First-principles data

According to B3LYP-D4/C-PCM with 12 explicit outer waters, [Sc(HO2)(OH)(H2O)4]⁺(aq) (pentagonal bipyramidal, singlet, ligand bound by 1 O and 1 OH, protonated at coordinated O; ligand, in any protonation state: peroxide) has an average Sc–O(ligand) bond length of 2.064 Å, a mean bond length from Sc to the ligand's OH of 2.238 Å, an average Sc–OH bond length of 1.998 Å, a mean scandium–oxygen distance for inner-sphere water ligands of 2.226 Å, a number of hydrogen bonds donated to outer-sphere water molecules of 8 and a number of hydrogen bonds accepted from outer-sphere water molecules of 4. At the B3LYP-D4/C-PCM with 12 explicit outer waters level, aqueous-phase [Sc(HO2)(H2O)5]2+ (pentagonal bipyramidal, singlet, ligand bound by 1 O and 1 OH, protonated at coordinated O; ligand, in any protonation state: peroxide) shows an average Sc–O(ligand) bond length of 2.020 Å, a mean bond length from Sc to the ligand's OH of 2.196 Å, a mean scandium–oxygen distance for inner-sphere water ligands of 2.206 Å, a number of hydrogen bonds donated to outer-sphere water molecules of 11 and a number of hydrogen bonds accepted from outer-sphere water molecules of 5.